{"compound": "hexagonal LuZrZn6", "space_group": "P-6m2, no. 187", "method": "GGA-PBEsol", "lowest zone-centre optic mode frequency (negative when imaginary) [cm^-1]": 39.68}